Simulation summary

orthorhombic Ca3Cu2Ge2 (Pbcm)
functional: r2SCAN
plasma energy: 0.71 eV
√⟨v_F²⟩: 2.44 ×10⁵ m/s
bulk resistivity × electron mean free path: 265 ×10⁻¹⁶ Ω m²
plasma frequency along the direction where it is lowest: 0.39 eV
maximum Drude plasma frequency: 0.93 eV
electrical resistivity times electron mean free path (ρ·λ) for transport along the best axis: 179 ×10⁻¹⁶ Ω m²